Calculated properties

TaS2, sheet, two layers, turned 180°, S over S; LDA (VWN); N(E) within ~0.2 eV of EF: 0.754 states/eV per atom